{"formula": "A-type lanthana", "case": "F_{O}-Va_{La} complex, charge -3, spin 1/2, on the O site with 4 La at a mean 2.39 Å, about Cs symmetry, nucleus: La with 7 O at 2.32 to 2.72 Å, 6.75 Å from the atom with the most spin", "xc": "HSE06 hybrid DFT", "remark": "hardly checked against measurements for such a metal; the orbital term is left out, and may be large; the isotropic part lacks core polarization", "principal ¹³⁹La hyperfine coupling of smallest magnitude [MHz]": 16.2, "¹³⁹La A-tensor principal component (intermediate in magnitude) [MHz]": 17.0, "¹³⁹La A-tensor principal component (largest in magnitude) [MHz]": 17.3}